Simulation summary

Y3Zr3TaN8 (space group R-3m, rhombohedral) | r2SCAN | ε″ (interband, 0.5 eV): 5.9 | ε″ (interband, 0.75 eV): 1.5 | ε″ (interband, 1 eV): 1.1 | ε″ (interband, 1.25 eV): 3.2 | ε″ (interband, 1.5 eV): 2.5 | ε″ (interband, 2 eV): 0.73